Computed values

compound; symmetry; functional; remark; net magnetic moment [μB/atom]
RhCuH2; P-4m2, tetragonal; r²SCAN; -; 0.0
CsBa3SnBi; R3m, rhombohedral; r²SCAN; -; 0.0
Rb4ZrTe3Se; Pnma, orthorhombic; r²SCAN; -; 0.0
PbEuCl4; P4/mmm, tetragonal; r2SCAN+rVV10; the magnetic order is undecided; 1.2
RaRu2Sb2; I4/mmm, tetragonal; r2SCAN+rVV10; -; 0.0
Cs2BrClF2; P4/mmm, tetragonal; r²SCAN; -; 0.0
Ga3AsO6; P-3, trigonal; r2SCAN+D4; -; 0.0
Zn2Mo3O8; P63mc, hexagonal; r2SCAN+U; -; 0.0